Within ωB97X-D3(BJ), gaseous TiCl3(NCO)⁺ (doublet, cation of: trichloro(isocyanato)titanium) is found to have a minimum Ti–Cl distance between central atom and ligand of 2.113 Å, a longest center-to-ligand Ti–Cl distance of 2.119 Å, a distance between the titanium and nitrogen atoms of 2.065 Å, a θ_min(Cl–Ti–Cl) of 113 degrees, a maximum bond angle θ(Cl-Ti-Cl) of 114 degrees and a smallest angle subtended at titanium by its chlorine and nitrogen neighbours of 98 degrees.

gaseous TiCl2(NEtMe)⁺ (singlet, rearranged, cation of: dichloro(ethylmethylamido)titanium) was studied in ωB97X-D3(BJ), where its minimum internuclear distance r_min(Ti–Cl) equals 2.142 Å and its distance between the titanium and nitrogen atoms equals 1.765 Å.

Within ωB97X-D3(BJ), gaseous TiCl3(OEt)⁺ (doublet, cation of: trichloro(ethoxo)titanium) (remark: the ion is at best metastable) is found to have a minimum Ti–Cl distance between central atom and ligand of 2.118 Å, a longest center-to-ligand Ti–Cl distance of 2.125 Å, a distance between the titanium and oxygen atoms of 1.966 Å, a Cl–Ti–Cl angle of 113 degrees, a smallest angle subtended at titanium by its chlorine and oxygen neighbours of 105 degrees and a largest Cl–Ti–O bond angle of 109 degrees.

gaseous TiCl4(OMe2) was studied in PBE0-D3(BJ), where its closest Ti-Cl separation between the central atom and its ligands equals 2.187 Å, its r_max(Ti–Cl), central atom to ligand equals 2.212 Å, its interatomic distance between the central titanium atom and the oxygen atom of the ligand equals 2.309 Å, its partial charge on the central Ti from IAO population analysis equals 1.21 e and its QTAIM charge on the central Ti equals 2.12 e.

gaseous TiCl3(NHtBu) (name: (tert-butylamido)trichlorotitanium) was studied in ωB97X-D3(BJ), where its minimum Ti–Cl distance between central atom and ligand equals 2.183 Å, its longest center-to-ligand Ti–Cl distance equals 2.197 Å, its distance between the titanium and nitrogen atoms equals 1.819 Å, its θ_min(Cl–Ti–Cl) equals 110 degrees, its maximum bond angle θ(Cl-Ti-Cl) equals 111 degrees and its smallest angle subtended at titanium by its chlorine and nitrogen neighbours equals 105 degrees.

Within ωB97X-D3(BJ), gaseous TiCl3(NH2) (name: amidotrichlorotitanium) is found to have a minimum Ti–Cl distance between central atom and ligand of 2.177 Å, a longest center-to-ligand Ti–Cl distance of 2.189 Å, a distance between the titanium and nitrogen atoms of 1.833 Å, a θ_min(Cl–Ti–Cl) of 109 degrees, a maximum bond angle θ(Cl-Ti-Cl) of 114 degrees and a smallest angle subtended at titanium by its chlorine and nitrogen neighbours of 107 degrees.

Within PBE0-D3(BJ), gaseous TiCl4(thf) (thf: tetrahydrofuran) is found to have a closest Ti-Cl separation between the central atom and its ligands of 2.194 Å, a r_max(Ti–Cl), central atom to ligand of 2.218 Å, an interatomic distance between the central titanium atom and the oxygen atom of the ligand of 2.215 Å, a partial charge on the central Ti from IAO population analysis of 1.22 e and a QTAIM charge on the central Ti of 2.13 e.

Within PBE0-D3(BJ), gaseous TiCl4(AsH3) is found to have a closest Ti-Cl separation between the central atom and its ligands of 2.184 Å, a r_max(Ti–Cl), central atom to ligand of 2.200 Å, an interatomic distance between the central titanium atom and the arsenic atom of the ligand of 2.856 Å, a partial charge on the central Ti from IAO population analysis of 1.15 e and a QTAIM charge on the central Ti of 2.06 e.

Within ωB97X-D3(BJ), gaseous TiCl3(OAc)⁺ (doublet, cation of: (acetato)trichlorotitanium) is found to have a minimum Ti–Cl distance between central atom and ligand of 2.104 Å, a longest center-to-ligand Ti–Cl distance of 2.281 Å, a distance from central Ti to ligand O of 1.944 Å, a θ_min(Cl–Ti–Cl) of 69 degrees, a maximum bond angle θ(Cl-Ti-Cl) of 112 degrees and a smallest angle subtended at titanium by its chlorine and oxygen neighbours of 96 degrees.

Within ωB97X-D3(BJ), gaseous TiCl2(NH3)⁻ (doublet, anion of: amminedichlorotitanium) (remark: a ground state's spin is unsure) is found to have a minimum Ti–Cl distance between central atom and ligand of 2.309 Å, a longest center-to-ligand Ti–Cl distance of 2.327 Å, a distance between the titanium and nitrogen atoms of 2.201 Å, a Cl–Ti–Cl angle of 133 degrees, a smallest angle subtended at titanium by its chlorine and nitrogen neighbours of 94 degrees and a largest Cl–Ti–N bond angle of 133 degrees.

gaseous TiCl3(NMe2) was studied in PBE0-D3(BJ), where its closest Ti-Cl separation between the central atom and its ligands equals 2.188 Å, its r_max(Ti–Cl), central atom to ligand equals 2.204 Å, its interatomic distance between the central titanium atom and the nitrogen atom of the ligand equals 1.826 Å, its partial charge on the central Ti from IAO population analysis equals 1.23 e and its QTAIM charge on the central Ti equals 2.07 e.

Within ωB97X-D3(BJ), gaseous TiCl3(NEtMe) (name: trichloro(ethylmethylamido)titanium) is found to have a minimum Ti–Cl distance between central atom and ligand of 2.185 Å, a longest center-to-ligand Ti–Cl distance of 2.205 Å, a distance between the titanium and nitrogen atoms of 1.809 Å, a θ_min(Cl–Ti–Cl) of 110 degrees, a maximum bond angle θ(Cl-Ti-Cl) of 112 degrees and a smallest angle subtended at titanium by its chlorine and nitrogen neighbours of 107 degrees.